Computed values

Within EAM (force field), PdFe2Cu2Ni2 in P-1, triclinic is found to have a bulk modulus of 138 GPa.
the BaCaZn (110) surface in C2/m, monoclinic (8.5 Å slab) was studied in DFT-PBEsol, where its γ_surf equals 0.49 J m⁻².
The point defect V_{Ni}^{0} in MoNi3 in Pm-3n, cubic (supercell of 32 atoms, under nickel-rich conditions) was studied in r2SCAN+rVV10, where its defect formation energy equals 1.48 eV.
Within DFT-HSE06, the (100) surface of MnCo4Ni4 in I4/mmm (11.1 Å film) is found to have a magnetic moment per atom of 1.66 μB per atom.
A neutral Nb-on-Rh antisite (site 1 of 4) in Nb3Rh7 in P-1 (30-atom cell) was studied in DFT-r2SCAN, where its mean outward relaxation of the nearest neighbours around the defect equals 0.031 Å and its max. displacement of host atoms equals 0.109 Å.
Within DFT-r2SCAN, Nb4W3Mo2 in P-3m1 is found to have an average DOS within approximately ±0.2 eV of the Fermi level of 0.508 states/eV per atom.
Within DFT-HSE06, Ta4ScV7 in P2/m, monoclinic (far configuration) (remark: doubtful: the average over energy may be far from the value at the Fermi level itself, and can even change the other way) is found to have an average DOS within approximately ±0.4 eV of the Fermi level of 1.036 states/eV per atom.
Within DFT (LDA), the (100) surface of Sr2Pd2Ag in P4/mbm (7.4 Å film) (remark: doubtful: it includes the strain energy of another functional's geometry) is found to have a γ_surf of 0.88 J m⁻².
Within DFT-r2SCAN, the point defect V_{Ni}^{0} (site 2 of 3) in FePt2Ni5 in Cmmm, orthorhombic (simulation box of 32 atoms) is found to have an average DOS within approximately ±0.4 eV of the Fermi level of 0.901 states/eV per atom, an electron spin polarization in an energy window around E_F of -65.13 %, a net spin magnetization integrated over the cell of 30.96 μB and a highest spin magnetic moment among all atomic sites of 3.349 μB.
Within DFT-HSE06, the point defect B_{Ni}^{0} in HfNi2B2 in I4/mmm, tetragonal (25-atom supercell, referenced to the pure elements) (remark: doubtful: it includes the strain energy of another functional's geometry) is found to have a defect formation energy of 1.09 eV.
the Cs2MgCl4 (100) surface in I4/mmm, tetragonal (5.1 Å slab) was studied in DFT (LDA), where its VBM depth below vacuum equals 6.04 eV.
Within DFT (LDA), the point defect P_{Ge} (site 1 of 3) in ordered Ge1.5Si1.5C2 in Imm2, orthorhombic (1 out of 15) (remark: doubtful: it includes the strain energy of another functional's geometry) is found to have a ΔE_sub of 0.72 eV.
Mg substituting for In in Ti2InN in P63/mmc (1 in 8) was studied in MACE-MPA-0 (machine-learned potential), where its ΔE_sub equals 0.32 eV.
Within DFT-r2SCAN, ordered Mg0.5Zn0.5Sc in P4/mmm, tetragonal (remark: doubtful) is found to have an average Fermi velocity of 2.268 10⁵ m/s.
Ti substituting for Zr (next to 1 B and 5 N) in Zr5BN4 in I4/m (1 in 15) was studied in GAM, where its ΔE_sub equals 0.48 eV.
Within HSE12s, the Ag4ZnIn2 (100) surface in C2/m, monoclinic (11.9 Å slab) is found to have a vacuum work function of 3.88 eV.